Q: What does HSE06 (partly with r²SCAN force constants) + T-matrix and Boltzmann transport give for In incorporated on the C sublattice in 4H-carborundum (No. 186) (4H, C(h) site, charge state +2, 3 unpaired electrons, free-carrier scattering neglected, defect concentration 1×10²⁰ cm⁻³) (remark: the same calculation in r2SCAN missed its lab check on dopants that give free carriers; the defect's scattering is probably a little low; leaves out scattering by the defect's spin or reorientation; from a small supercell, whose images affect the defect strongly)?
A: The mean phonon-defect scattering rate from the force-constant change alone (2 THz) is 0.35 ns⁻¹, the mean phonon-defect scattering rate from the force-constant change alone (3 THz) is 1.9 ns⁻¹, the mean phonon-defect scattering rate from the force-constant change alone (4 THz) is 8.3 ns⁻¹, the mean phonon-defect scattering rate from the force-constant change alone (6 THz) is 250 ns⁻¹, the mean phonon-defect scattering rate from the force-constant change alone (8 THz) is 160 ns⁻¹ and the mean phonon-defect scattering rate from the force-constant change alone (12 THz) is 120 ns⁻¹.

Task: estimate the ωB97M(2)//PBE0-D3(BJ) result for the gas-phase reaction Ti(NEt2)4 + H2 → TiH(NEt2)3 + HNEt2 (remark: not checked against measurements).
Answer: reaction enthalpy at 298 K 75.3 kJ/mol

Q: What does HSE06 on r²SCAN geometries give for an O atom (neighbours Zn at 2.04 Å (which has 4 O), Zn at 2.08 Å (4 O), In at 2.19 Å (4 O), In at 2.20 Å (6 O); 2.49 Å from the defect) at an O vacancy (charge +2; the missing O was bonded to 4 In; nearest metals In at 2.4 Å, In at 2.4 Å, In at 2.5 Å, In at 2.7 Å and Zn at 3.0 Å) in a-InZnO (In:Zn = 1:2) (remark: such values missed their lab check; a learned potential made the glass; the structure isn't a minimum in HSE06)?
A: The quadrupole coupling C_Q of ¹⁷O is 5.52 MHz and the field-gradient asymmetry η is 0.44.

Task: estimate the r²SCAN molecular dynamics result for one impact of a neutral 25 eV Ar atom on chlorinated monoclinic HfO2(-111), with 2.3 terminal Cl and 6.9 bridging Cl per nm² (incident along the normal, aimed at a point 0.1 Å from the highest atom, which is Cl, on a line that passes 0.07 Å from Cl 2.1 Å above the top and 0.70 Å from Hf 0.2 Å below the top, slab at 0 K, at the moment of the greatest force on the projectile) (remark: one trajectory, not a mean).
Answer: force on the projectile 32.3 eV/Å, distance from the projectile to the nearest Cl atom 1.63 Å, depth of the projectile (below the host's highest atom, negative above it) -3.52 Å and kinetic energy of the projectile 6.51 eV

Q: What does transition-state theory on rev-vdW-DF2//r²SCAN+rVV10 give for the reaction N-H* + Hf(NEtMe)4 → N-Hf(NEtMe)3* + HNEtMe (first ligand exchange) on NH₂-terminated α-cristobalite SiO₂(101) surface (4.9 groups per nm²) (periodic surface cell, 1.63 nm²) (remark: r2SCAN+rVV10 missed its lab check on barriers; the surface is metastable, as it has a lower form)?
A: The log10 of the rate constant of crossing the barrier in s⁻¹ (from the adsorbed state, 100 °C) is 4.6, the log10 of the rate constant of crossing the barrier in s⁻¹ (from the adsorbed state, 200 °C) is 6.3, the log10 of the rate constant of crossing the barrier in s⁻¹ (from the adsorbed state, 300 °C) is 7.3 and the log10 of the rate constant of crossing the barrier in s⁻¹ (from the adsorbed state, 400 °C) is 8.1.

Task: estimate the scalar-relativistic r²SCAN result for a single gas-phase pair of neutral Mg and I atoms (lowest state identified, spin-unrestricted SCF).
Answer: expectation value of S² (0.2 Å apart) 0.75, expectation value of S² (0.25 Å apart) 0.75, expectation value of S² (0.3 Å apart) 0.75, expectation value of S² (0.35 Å apart) 0.75, expectation value of S² (0.4 Å apart) 3.76 and expectation value of S² (0.45 Å apart) 3.76

Task: estimate the r²SCAN ΔSCF on r²SCAN+rVV10 geometries result for an N atom (in C2H6N; bonded to 2 C, and to Si of the surface) of reacted Sn(NMe2)4 (split into C6H19N3Sn (with H from the slab, on Si) and C2H6N (on Si)) on Si(100)-(2×1):H,OH with one of each on every dimer and all OH along the same edge of the row (0.85 nm⁻² coverage) (remark: not checked against measurements; other products may be lower).
Answer: core-level N 1s binding-energy shift (relative to N bonded to 2 C and Sn in gaseous Sn(NMe2)4) -0.42 eV, initial-state part of the N 1s shift (relative to N bonded to 2 C and Sn in gaseous Sn(NMe2)4) 0.78 eV and final-state (screening) part of the N 1s shift (relative to N bonded to 2 C and Sn in gaseous Sn(NMe2)4) -1.20 eV

Q: What does detailed balance with unit sticking on rev-vdW-DF2 give for SiH₂I₂ adsorbed on the Si-terminated TaSi₂(101̄2) surface (remark: this method missed its lab check on binding energies; some starts fell apart, so it may be short-lived)?
A: The log10 of the desorption rate constant in s⁻¹ (200 °C) is 5.0, the log10 of the desorption rate constant in s⁻¹ (300 °C) is 7.0 and the log10 of the desorption rate constant in s⁻¹ (400 °C) is 8.4.

Task: estimate the optB88-vdW on rev-vdW-DF2 geometries result for an ordered monolayer of the sulfonic acid C10H5F17O3S (R-SO3H → RSO3* + ½ H2, R = 1H,1H,2H,2H-perfluorodecyl) on bare W(110) (2.83 molecules per nm², 1 per cell) (remark: this kind of calculation missed its lab check; such changes were mostly too negative; noisy by about 0.05 eV).
Answer: change in work function on coating -1.95 eV

Q: What does LAK + Boltzmann transport with a constant mean free path give for hexagonal IrMg₃ (No. 185) (geometry optimized at the r²SCAN level) (remark: the same calculation in r2SCAN missed its lab check; the mean Hall coefficient's sign depends on the scattering that is assumed)?
A: The ordinary weak-field Hall coefficient at 295 K (negative if electron-like) (field along a) is 0.275 ×10⁻¹⁰ m³/C, the ordinary weak-field Hall coefficient at 295 K (negative if electron-like) (field along c) is 0.163 ×10⁻¹⁰ m³/C and the ordinary weak-field Hall coefficient at 295 K (negative if electron-like) (averaged over directions) is 0.237 ×10⁻¹⁰ m³/C.

Task: estimate the r²SCAN+rVV10 result for a free-standing Hf₀.₅Zr₀.₅O₂ slab (parent phase: monoclinic P21/c, orientation: (111), cation layers: 2) (Hf planes alternating with Zr planes, H₂O coverage: 4 per 49 Å² cell on each face) (remark: this method missed its lab check).
Answer: surface energy (mean of both faces, relative to the crystal and free H2O at 0 K) -0.2 J/m² and energy change from the bare film (per H2O taken up, negative if favorable) -1.353 eV

Q: What does r²SCAN ΔSCF on HSE06 geometries give for an O atom (bonded to 3 Al at 1.77 to 1.87 Å; 4.3 Å from the defect's centre; 4.6 Å into the amorphous Al2O3 from the interface) at an O vacancy (charge 0; 0.4 Å into the amorphous Al2O3 from the interface) in a stack of amorphous Al₂O₃ on an amorphous InGaZnO₄ substrate (remark: atoms' shifts narrowly missed their lab check; one small model of the interface; includes a wider rearrangement of the stack)?
A: The core-level O 1s binding-energy shift (relative to the same atom without the defect) is -0.10 eV.

Task: estimate the PBE0-D3(BJ) result for the gas-phase reaction Zr(MeCp)2Me(OMe) + HF → Zr(MeCp)2F(OMe) + CH4.
Answer: magnitude of the transition state's imaginary frequency 297 cm-1, F-H distance in the transition state (breaking bond) 1.066 Å, Zr-C distance in the transition state (breaking bond) 2.432 Å, C-H distance in the transition state (forming bond) 1.493 Å and Zr-F distance in the transition state (forming bond) 2.622 Å

Q: What does optB88-vdW//rev-vdW-DF2 give for the reaction MoOCl4(g) + 6 SiHCl3(g) + H2(g) → MoSi2(s) + 4 SiCl4(g) + 6 HCl(g) + H2O(g) (remark: this method missed its lab check, putting depositions too far uphill)?
A: The electronic reaction energy is 1.72 eV, the reaction free energy with each gas at 1 bar (200 °C) is 0.30 eV, the reaction free energy with each gas at 1 bar (300 °C) is -0.01 eV and the reaction free energy with each gas at 1 bar (400 °C) is -0.31 eV.

Task: estimate the transition-state theory on ωB97M-V//r²SCAN+rVV10 result for the reaction N-H* + Hf(NEtMe)4 → N-Hf(NEtMe)3* + HNEtMe (Hf(NEtMe)4 = tetrakis(ethylmethylamido)hafnium) on AlN(0001) with three NH₂ and one NH₃ per four surface Al atoms (1.00 nm² surface unit cell, gas-phase pressure of 10 Pa) (remark: r2SCAN+rVV10 missed its lab check on sticking probabilities; crowded by its periodic images; the polar slab has an unscreened field).
Answer: Arrhenius activation energy of the reaction from the adsorbed state (250 °C) 0.97 eV, log10 of the rate constant of the reaction from the adsorbed state in s⁻¹ (250 °C) 1.8, log10 of the reverse rate constant in s⁻¹ (250 °C) 11.9 and log10 of the reaction probability per collision (250 °C) -8.1

Task: estimate the B2GP-PLYP-D3(BJ)//ωB97X-D3(BJ) result for fragmentation of a free NbCl molecule into the Nb⁻ anion and atomic chlorine upon electron capture (remark: not checked against measurements; an atom's spin-orbit lowering may be too small).
Answer: thermochemical threshold energy at 0 K 3.90 eV